| formula | symmetry | functional | remark | formation energy from the elements [eV atom⁻¹] |
|---|---|---|---|---|
| intermetallic CoPd<sub>2</sub>NiAl<sub>4</sub> | I4mm, No. 107 | optB88-vdW | doubtful: it includes the strain energy of another functional's geometry | -0.66 |
| GeYSbS<sub>4</sub> | I-4m2, No. 119 | SevenNet-l3i5 (machine-learned potential) | - | -0.82 |